Calculated properties

[DFT (PBE)] tungsten ruthenium silicide (W3Ru2Si10) (#12): atomic volume = 13.5 Å^3/atom